Relaxed structures from a DFT study of the gas-phase ligand exchange Mo(N(CH3)2)4 + AlCl3 → Mo(N(CH3)2)3Cl + Al(N(CH3)2)Cl2

They can include metastable forms and fragments. Learned potentials proposed many of the starting structures.

The products' complex (1 Al, 8 C, 3 Cl, 24 H, 1 Mo and 4 N atoms, singlet), relaxed in ωB97X-D3(BJ):
41
pbc="F F F"
Mo -0.398 -0.421 -0.127
C 0.811 -0.797 2.575
H 1.229 0.057 3.137
H 1.596 -1.235 1.947
H 0.485 -1.556 3.308
N -0.323 -0.371 1.758
C -1.455 0.009 2.604
H -2.343 0.192 1.991
H -1.687 -0.805 3.314
H -1.209 0.917 3.182
C 0.412 -2.666 -1.791
H -0.442 -3.268 -2.154
H 0.519 -1.8 -2.463
H 1.331 -3.274 -1.879
N 0.192 -2.235 -0.415
C -0.147 -3.372 0.432
H -1.124 -3.795 0.132
H 0.619 -4.163 0.349
H -0.223 -3.058 1.481
C 1.892 0.552 -1.928
H 1.056 0.584 -2.641
H 2.362 -0.443 -1.988
H 2.623 1.309 -2.255
N 1.432 0.818 -0.551
C 2.599 0.698 0.34
H 2.986 -0.335 0.335
H 3.407 1.37 0.002
H 2.331 0.982 1.362
C -1.62 1.671 -2.087
H -1.811 2.693 -2.456
H -0.839 1.237 -2.729
H -2.532 1.066 -2.204
N -1.202 1.685 -0.671
C -2.306 2.233 0.133
H -3.182 1.568 0.08
H -1.997 2.341 1.179
H -2.598 3.231 -0.24
Al 0.486 2.465 -0.373
Cl 1.061 3.862 -1.862
Cl -2.648 -1.125 -0.45
Cl 0.656 3.179 1.622

The products' complex (1 Al, 8 C, 3 Cl, 24 H, 1 Mo and 4 N atoms, singlet), relaxed in ωB97X-V:
41
pbc="F F F"
Mo -0.626 -0.324 0.018
C 0.506 -0.691 2.766
H 0.823 0.179 3.372
H 1.359 -1.03 2.165
H 0.234 -1.511 3.457
N -0.637 -0.353 1.926
C -1.832 -0.169 2.756
H -2.691 0.145 2.153
H -2.095 -1.109 3.275
H -1.626 0.604 3.52
C -0.897 -2.853 -1.662
H -1.263 -3.745 -1.117
H -1.768 -2.313 -2.052
H -0.284 -3.201 -2.515
N -0.09 -2.001 -0.791
C 1.111 -2.706 -0.367
H 0.847 -3.618 0.203
H 1.722 -3.022 -1.235
H 1.74 -2.076 0.28
C 2.012 0.192 -1.631
H 1.214 0.195 -2.389
H 2.424 -0.829 -1.588
H 2.808 0.874 -1.98
N 1.501 0.609 -0.304
C 2.637 0.557 0.636
H 3.023 -0.474 0.748
H 3.475 1.177 0.264
H 2.35 0.941 1.623
C -1.353 1.616 -2.222
H -1.453 2.631 -2.647
H -0.561 1.102 -2.789
H -2.301 1.07 -2.364
N -1.019 1.688 -0.781
C -2.119 2.391 -0.078
H -3.081 1.894 -0.28
H -1.939 2.395 1.007
H -2.176 3.441 -0.419
Al 0.722 2.344 -0.375
Cl 1.514 3.58 -1.909
Cl -2.943 -0.828 -0.239
Cl 0.733 3.228 1.562

The reactants' complex (1 Al, 8 C, 3 Cl, 24 H, 1 Mo and 4 N atoms, singlet), relaxed in ωB97X-D3(BJ):
41
pbc="F F F"
Mo -0.116 0.109 0.259
C -0.244 -1.628 -2.347
H 0.209 -2.437 -1.759
H 0.558 -1.04 -2.816
H -0.854 -2.085 -3.146
N -1.082 -0.791 -1.471
C -1.637 0.356 -2.215
H -0.834 1.031 -2.558
H -2.205 0.019 -3.097
H -2.323 0.925 -1.569
C 2.082 0.896 -1.713
H 2.892 0.234 -2.075
H 2.469 1.934 -1.751
H 1.248 0.831 -2.423
N 1.654 0.544 -0.374
C 2.705 0.829 0.594
H 2.394 0.51 1.599
H 2.935 1.911 0.634
H 3.642 0.298 0.34
C 1.393 -2.285 1.051
H 0.975 -3.299 0.934
H 1.878 -1.991 0.111
H 2.159 -2.313 1.847
N 0.333 -1.339 1.4
C -0.301 -1.699 2.659
H 0.465 -1.788 3.45
H -1.028 -0.937 2.959
H -0.826 -2.665 2.569
C -1.172 2.144 2.227
H -2.218 2.486 2.116
H -0.604 2.939 2.746
H -1.176 1.253 2.868
N -0.575 1.842 0.945
C -0.423 3.006 0.089
H -1.402 3.465 -0.145
H 0.056 2.732 -0.864
H 0.209 3.776 0.569
Al -2.484 -1.774 -0.655
Cl -1.795 -3.679 -0.029
Cl -2.808 -0.422 0.997
Cl -4.15 -1.895 -1.957

The reactants' complex (1 Al, 8 C, 3 Cl, 24 H, 1 Mo and 4 N atoms, singlet), relaxed in ωB97X-V:
41
pbc="F F F"
Mo -0.087 0.119 0.259
C -0.265 -1.636 -2.341
H 0.191 -2.449 -1.757
H 0.536 -1.048 -2.817
H -0.88 -2.092 -3.14
N -1.1 -0.792 -1.46
C -1.644 0.353 -2.226
H -0.833 1.021 -2.572
H -2.202 0.006 -3.113
H -2.339 0.935 -1.598
C 2.107 0.905 -1.72
H 2.923 0.245 -2.079
H 2.488 1.946 -1.763
H 1.273 0.829 -2.433
N 1.684 0.555 -0.375
C 2.75 0.837 0.581
H 2.451 0.527 1.595
H 2.991 1.919 0.611
H 3.681 0.297 0.317
C 1.41 -2.291 1.079
H 0.983 -3.302 0.952
H 1.924 -2.004 0.15
H 2.157 -2.33 1.895
N 0.352 -1.331 1.406
C -0.304 -1.691 2.659
H 0.447 -1.748 3.47
H -1.063 -0.947 2.932
H -0.8 -2.674 2.571
C -1.154 2.141 2.247
H -2.2 2.491 2.152
H -0.572 2.931 2.761
H -1.155 1.245 2.885
N -0.579 1.843 0.949
C -0.452 3.019 0.1
H -1.441 3.471 -0.112
H 0.015 2.762 -0.866
H 0.18 3.791 0.581
Al -2.543 -1.789 -0.678
Cl -1.847 -3.696 -0.043
Cl -2.918 -0.451 0.982
Cl -4.165 -1.916 -2.039
